Computed values

Calculations on ZnO (space group P63mc) (wurtzite structure, under a constant hydrostatic pressure of 4 GPa, in tension along [0001], other stresses relaxed, stress and strain counted from the hydrostatic state) with r²SCAN yield a distance between the Zn-O neighbours that the load stretches most (at 22.5% tensile strain) of 2.949 Å.